DFT results

Q: What does r²SCAN give for tetragonal zirconium(IV) oxide?
A: The bulk modulus B0 is 190 GPa.
Measurements on ZrO2 (ZrO2 type, 7-coordinated, P21/c) find a bulk modulus of 210 GPa.